Simulation summary

When W<sub>8</sub>TaKSe<sub>6</sub>S<sub>12</sub> (P6<sub>3</sub>/mmc, #194) is calculated with r2SCAN+rVV10, the mass density is 6.58 g cm⁻³, the formation energy ΔE<sub>cp</sub> relative to the most competing phases is 12 meV atom⁻¹ and the cohesive energy E<sub>c</sub> is 5.51 eV atom⁻¹.
We ran r2SCAN on Al<sub>7</sub>Cu<sub>16</sub>LaCa<sub>5</sub> (I4mm, #107) and found that its mass density is 5.37 g cm⁻³, its formation energy ΔE<sub>cp</sub> relative to the most competing phases is 41 meV atom⁻¹, its cohesive energy E<sub>c</sub> is 3.76 eV atom⁻¹ and its density of states at the Fermi level is 0.43 per eV per atom.
In experiments on Zn3N2 (Ia-3), the density is 6.22 g/cm³ (cubic, 298 K). When Zn3N2 (Ia-3) is calculated with r2SCAN, the mass density is 6.49 g cm⁻³, the formation energy ΔE<sub>cp</sub> relative to the most competing phases is -23 meV atom⁻¹ and the cohesive energy E<sub>c</sub> is 2.83 eV atom⁻¹.
As measured, Au (Fm-3m) has a density of 19200 kg/m³ (approximate) and a cohesive energy of 366 kJ/mol, or 3.79 eV per atom. When Au (Cmmm) is calculated with r2SCAN+rVV10, the mass density is 17.48 g cm⁻³, the formation energy ΔE<sub>cp</sub> relative to the most competing phases is 81 meV atom⁻¹, the cohesive energy E<sub>c</sub> is 3.73 eV atom⁻¹ and the density of states at the Fermi level is 0.28 per eV per atom.
We ran r2SCAN+U+rVV10 on Mo<sub>2</sub>WK<sub>2</sub>O<sub>10</sub> (P2<sub>1</sub>2<sub>1</sub>2<sub>1</sub>, #19) and found that its mass density is 4.69 g cm⁻³ and its formation energy ΔE<sub>cp</sub> relative to the most competing phases is 20 meV atom⁻¹.
When ReCaB<sub>4</sub> (Pbam, #55) is calculated with r2SCAN, the mass density is 7.24 g cm⁻³, the formation energy ΔE<sub>cp</sub> relative to the most competing phases is -18 meV atom⁻¹ and the cohesive energy E<sub>c</sub> is 6.18 eV atom⁻¹.
We ran r2SCAN on GaFe<sub>3</sub>B<sub>4</sub> (Pmmm, #47) and found that its mass density is 6.78 g cm⁻³, its formation energy ΔE<sub>cp</sub> relative to the most competing phases is 122 meV atom⁻¹, its cohesive energy E<sub>c</sub> is 5.28 eV atom⁻¹ and its density of states at the Fermi level is 0.28 per eV per atom.
Experiment gives GeAs (C2/m) a density of 5.37 g/cm³ (SiAs type, directly measured density). When GeAs (germanium arsenide) (C2/m, #12) is calculated with r2SCAN, the mass density is 4.63 g cm⁻³ and the cohesive energy E<sub>c</sub> is 3.43 eV atom⁻¹.
When NiWSi (Pnma, #62) is calculated with r2SCAN, the mass density is 11.95 g cm⁻³, the formation energy ΔE<sub>cp</sub> relative to the most competing phases is 67 meV atom⁻¹, the cohesive energy E<sub>c</sub> is 6.12 eV atom⁻¹ and the density of states at the Fermi level is 0.31 per eV per atom.
We ran r2SCAN on Cu<sub>2</sub>IrLa<sub>4</sub>Si<sub>3</sub>HBr (P3m1, #156) and found that its mass density is 6.64 g cm⁻³, its formation energy ΔE<sub>cp</sub> relative to the most competing phases is 42 meV atom⁻¹, its cohesive energy E<sub>c</sub> is 4.96 eV atom⁻¹ and its density of states at the Fermi level is 0.45 per eV per atom.
We ran LDA on Pt<sub>5</sub>Mn<sub>4</sub> (I4/mmm, #139) and found that its mass density is 16.39 g cm⁻³ and its density of states at the Fermi level is 0.49 per eV per atom.
We ran r2SCAN on AgCu3O4 (Pmmm) and found that its mass density is 6.35 g cm⁻³, its formation energy ΔE<sub>cp</sub> relative to the most competing phases is 30 meV atom⁻¹, its cohesive energy E<sub>c</sub> is 3.85 eV atom⁻¹ and its density of states at the Fermi level is 0.35 per eV per atom.
When Al<sub>17</sub>Zn<sub>6</sub>AgO<sub>32</sub> (P-42m, #111) is calculated with r2SCAN, the mass density is 4.58 g cm⁻³, the formation energy ΔE<sub>cp</sub> relative to the most competing phases is 30 meV atom⁻¹ and the cohesive energy E<sub>c</sub> is 5.81 eV atom⁻¹.
Experimentally, InVO4 (phase not stated) has a density of 4.61 g/cm³ (crystalline phase). When indium vanadate-III is calculated with r2SCAN, the mass density is 4.69 g cm⁻³, the formation energy ΔE<sub>cp</sub> relative to the most competing phases is -44 meV atom⁻¹ and the cohesive energy E<sub>c</sub> is 5.35 eV atom⁻¹.
When Zn<sub>21</sub>Ir<sub>14</sub>Ru<sub>15</sub>Mo<sub>10</sub> (C2/m, #12) (no spin) is calculated with r2SCAN, the mass density is 12.90 g cm⁻³, the cohesive energy E<sub>c</sub> is 4.89 eV atom⁻¹ and the density of states at the Fermi level is 0.521 per eV per atom.
We ran LAK on Cd<sub>4</sub>Mg<sub>4</sub>Se<sub>3</sub>S<sub>5</sub> (P-4m2, #115) and found that its mass density is 3.80 g cm⁻³.
When BaTa2O6 (hexagonal, P6/mmm) is measured, the density is 7.65 g/cm³ (experimental density). When BaTa2O6 (P-31m) is calculated with r2SCAN, the mass density is 7.02 g cm⁻³, the formation energy ΔE<sub>cp</sub> relative to the most competing phases is 17 meV atom⁻¹ and the cohesive energy E<sub>c</sub> is 7.15 eV atom⁻¹.
We ran r2SCAN+rVV10 on Ga<sub>3</sub>Se<sub>2</sub>S (Cmcm, #63) and found that its mass density is 4.68 g cm⁻³, its formation energy ΔE<sub>cp</sub> relative to the most competing phases is 2 meV atom⁻¹ and its cohesive energy E<sub>c</sub> is 3.64 eV atom⁻¹.
When Mo<sub>2</sub>NiO<sub>7</sub> (P2/c, #13) is calculated with r2SCAN+U+rVV10, the mass density is 5.45 g cm⁻³.
When V<sub>2</sub>GeAs<sub>3</sub> (Cm, #8) is calculated with r2SCAN, the mass density is 6.82 g cm⁻³, the formation energy ΔE<sub>cp</sub> relative to the most competing phases is 131 meV atom⁻¹, the cohesive energy E<sub>c</sub> is 3.97 eV atom⁻¹ and the density of states at the Fermi level is 0.30 per eV per atom.
We ran r2SCAN on MgAl2SiP4 (Pc) and found that its mass density is 2.30 g cm⁻³ and its cohesive energy E<sub>c</sub> is 4.00 eV atom⁻¹.
We ran PBEsol on ReHf (Pm-3m, #221) and found that its mass density is 17.79 g cm⁻³, its formation energy ΔE<sub>cp</sub> relative to the most competing phases is 9 meV atom⁻¹ and its density of states at the Fermi level is 0.62 per eV per atom.
We ran r2SCAN on Al<sub>3</sub>BeMgBO<sub>8</sub> (Pmn2<sub>1</sub>, #31) and found that its mass density is 3.58 g cm⁻³, its formation energy ΔE<sub>cp</sub> relative to the most competing phases is 10 meV atom⁻¹ and its cohesive energy E<sub>c</sub> is 6.35 eV atom⁻¹.
We ran r2SCAN on Zr3Sn2C2 (P-3m1) and found that its mass density is 7.09 g cm⁻³, its cohesive energy E<sub>c</sub> is 6.32 eV atom⁻¹ and its density of states at the Fermi level is 0.231 per eV per atom.